[transition-state theory on r2SCAN+rVV10] bare copper(111), reaction [C4H9S]* + Hf(OtBu)4 → OtBu* + [C4H9S]Hf(OtBu)3* (Hf(OtBu)4 = tetrakis(tert-butoxo)hafnium) at a full inhibitor layer of butanethiol (bound by BuSH → C4H9S* + ½ H2; 6.1 per nm²), cell footprint 1.48 nm², gas pressure set to 10 Pa (remark: not checked against measurements; a higher saddle may lie on the way; a surface atom is drawn up, over an unknown barrier; an inhibitor lifts off the surface, over an unknown barrier; an unconfirmed saddle; with estimated vibrations): base-10 logarithm of the Arrhenius A factor for reaction from the adsorbed precursor state in s⁻¹ at 250 °C = 12.7, log10 of the rate constant from the adsorbed state in s⁻¹ at 250 °C = -17.3
[transition-state theory on r2SCAN+rVV10] SiO2 (amorphous, dried, strained exposed Si, 1.4 free OH/nm²), reaction O-H* + RuO4 → O-RuO3(OH)*, cell footprint 1.45 nm², gas pressure set to 10 Pa (remark: this method missed its lab check on sticking probabilities; one patch of a glass that a learned potential made; the slab has a lower form; with estimated vibrations): base-10 logarithm of the Arrhenius A factor for reaction from the adsorbed precursor state in s⁻¹ at 250 °C = 12.9, log10 of the rate constant from the adsorbed state in s⁻¹ at 250 °C = -1.5